Computed values

At the ωB97M(2)//PBE0-D3(BJ) level, gaseous [Mo(OiPr)4]2 (remark: a ground state's spin is unsure) shows an energy of the broken-symmetry singlet relative to the quintet of -25.6 kJ/mol.